Simulation summary

Formula & Case & Functional & Remark & Segregation energy relative to a substitutional site in bulk IrAl (negative = favorable segregation) [eV] \\
\hline
Si-for-Al substitution at the coincidence-site-lattice interface of IrAl(110) with O-terminated α-quartz SiO2(0001) & substituting on the most compressed Al site, one solute atom per 1.27 nm², matched at 10:6 surface cells, rotated by 0°, SiO2 strained by 1.4% and -0.6% & r2SCAN & not checked against measurements; an idealized interface, with no sites tried inside the SiO2; the partner has distorted; the host has moments that may be an artifact & -0.80 \\